When the neutral Lu self-interstitial in Lu₂ZnO₄ (No. 12) (28-site supercell) is calculated with WC, the total magnetic moment per cell is 1 μB and the maximum atom-resolved spin moment is 0.231 μB.

When Sc₃ZnAl₂ (No. 123) is calculated with PBEsol, the near-Fermi-level density of states (DOS, window half-width ≈ 0.2 eV) is 0.532 states/eV per atom, the isotropic shear modulus μ (Hill approximation) is 48.81 GPa, the Young's modulus (Voigt–Reuss–Hill average) is 122.3 GPa, the elastic stiffness c11 is 116.1 GPa, the elastic stiffness c12 is 61.11 GPa and the elastic stiffness c13 is 72.54 GPa.